Calculations on the aqueous oxidation of the Si-H bond of Si-H at a corner of a ten-atom cage cut from silicon and capped with H, as on a (111) face (a cluster model of silicon) by peracetic acid (3 further explicit waters, etchant at 1 mol/L, one-step oxidation) with ωB97M-V/SMD//B3LYP-D4 (remark: this method missed its lab check; probably too high, as this functional overestimates saddles with a long O-O bond) yield an electronic energy of the transition state relative to the separated reactants (Si-O forms, H-O forms, Si-H breaks, O-O breaks and 4 H transfers) of 93.9 kJ/mol.

Calculations on the GeH(GeH3)2-H + HO2⁻ reaction (aqueous Ge–H oxidation, Ge cluster model) (one-step oxidation, [etchant] = 1 M, 2 extra explicit H2O) with ωB97M-V/SMD//B3LYP-D4 (remark: this method missed its lab check; probably too high, as this functional overestimates saddles with a long O-O bond) yield an electronic energy of the transition state relative to the separated reactants (Ge-O forms, H-O forms, Ge-H breaks and O-O breaks) of 92.4 kJ/mol.

Calculations on the aqueous oxidation of the Si-H bond of SiH(SiH3)2-H (a cluster model of silicon) by H2O2 with HCl (3 extra waters included explicitly, relative to the preassociated etchant at 1 M, single-step oxidation path) with ωB97M-V/SMD//B3LYP-D4 (remark: this method missed its lab check; probably too high, as this functional overestimates saddles with a long O-O bond) yield an electronic energy of the transition state relative to the separated reactants (Si-O forms, H-O forms, Si-H breaks, O-O breaks and H transfer) of 97.8 kJ/mol.

Calculations on aqueous germanium–hydrogen bond oxidation in the GeH2(SiH3)–H cluster model of SiGe with H2O2 as the oxidant (one-step oxidation, [etchant] = 1 M, 3 extra explicit H2O) with ωB97M-V/SMD//B3LYP-D4 (remark: this method missed its lab check; probably too high, as this functional overestimates saddles with a long O-O bond) yield an electronic energy of the transition state relative to the separated reactants (Ge-O forms, H-O forms, Ge-H breaks, O-O breaks and 4 H transfers) of 131.1 kJ/mol.

Calculations on the aqueous oxidation of the Ge-Ge bond of GeH2(GeH3)-GeH3 (a cluster model of germanium) by H2O2 with HF (3 extra waters included explicitly, relative to the preassociated etchant at 1 M, single-step oxidation path) with ωB97M-V/SMD//B3LYP-D4 (remark: this method missed its lab check; probably too high, as this functional overestimates saddles with a long O-O bond) yield an electronic energy of the transition state relative to the separated reactants (2 Ge-O bonds form, Ge-Ge breaks, O-O breaks and H transfer) of 125.5 kJ/mol.

Calculations on the aqueous-phase H3O⁺-promoted hydrolysis of the Si–O linkage in Si(CH3)3-OSi(CH3)3 (adduct-free direct pathway, 1 M etchant, 3 added explicit waters) with ωB97M-V/SMD//B3LYP-D4 (remark: this method missed its lab check; a structure keeps a stray imaginary mode; probably too high, as the hydronium must stay beside the bond) yield an electronic energy of the transition state relative to the separated reactants (Si-O forms and Si-O breaks) of 27.8 kJ/mol.

Calculations on germanium Ge-Ge bond oxidation (aqueous, oxidizer H2SO5, cluster model GeH2(GeH3)-GeH3) (3 extra waters included explicitly, relative to the preassociated etchant at 1 M, single-step oxidation path) with ωB97M-V/SMD//B3LYP-D4 (remark: this method missed its lab check; probably too high, as this functional overestimates saddles with a long O-O bond) yield an electronic energy of the transition state relative to the separated reactants (2 Ge-O bonds form, Ge-Ge breaks and O-O breaks) of 96.7 kJ/mol.

With ωB97M-V/SMD//B3LYP-D4, we obtain for the aqueous oxidation of the Ge-H bond of GeH(GeH3)2-H (a cluster model of germanium) by H2O2 with F⁻ (3 extra waters included explicitly, relative to the preassociated etchant at 1 M, single-step oxidation path) (remark: this method missed its lab check; probably too high, as this functional overestimates saddles with a long O-O bond) an electronic energy of the transition state relative to the separated reactants (Ge-O forms, H-O forms, Ge-H breaks, O-O breaks and H transfer) of 124.4 kJ/mol.

With ωB97M-V/SMD//B3LYP-D4, we obtain for aqueous germanium–hydrogen bond oxidation in the Ge(SiH3)3–H cluster model of SiGe with H2O2 as the oxidant (one-step oxidation, [etchant] = 1 M, 3 extra explicit H2O) (remark: this method missed its lab check; probably too high, as this functional overestimates saddles with a long O-O bond) an electronic energy of the transition state relative to the separated reactants (Ge-O forms, H-O forms, Ge-H breaks, O-O breaks and 4 H transfers) of 118.6 kJ/mol.

Calculations on the aqueous oxidation of the Si-H bond of Si(GeH3)3-H (a cluster model of SiGe) by peracetic acid (3 further explicit waters, etchant at 1 mol/L, one-step oxidation) with ωB97M-V/SMD//B3LYP-D4 (remark: this method missed its lab check; probably too high, as this functional overestimates saddles with a long O-O bond) yield an electronic energy of the transition state relative to the separated reactants (Si-O forms, H-O forms, Si-H breaks, O-O breaks and H transfer) of 93.2 kJ/mol.

Calculations on the oxidation of the Si-Si linkage in Si(OH)3-SiH3 (a molecular model of silicon) in aqueous media with Br2 as the oxidant (one-step oxidation, [etchant] = 1 M, 3 extra explicit H2O) with ωB97M-V/SMD//B3LYP-D4 (remark: this method missed its lab check) yield an electronic energy of the transition state relative to the separated reactants (2 Si-Br bonds form, Si-Si breaks and Br-Br breaks) of 19.9 kJ/mol and an electronic energy of the product complex relative to the isolated reactants of -423.0 kJ mol⁻¹.

With ωB97M-V/SMD//B3LYP-D4, we obtain for the aqueous oxidation of the Ge-H bond of GeH(GeH3)2-H (a cluster model of germanium) by peracetic acid with HF (3 extra waters included explicitly, relative to the preassociated etchant at 1 M, single-step oxidation path) (remark: this method missed its lab check; probably too high, as this functional overestimates saddles with a long O-O bond) an electronic energy of the transition state relative to the separated reactants (Ge-O forms, H-O forms, Ge-H breaks and O-O breaks) of 78.0 kJ/mol.